derived from the RPA on formation and cohesion (on PBEsol's orbitals) predicts that SrGeN2 [I-42d] has an E_form(RPA) normalised by the number of N atoms of -1.28 eV.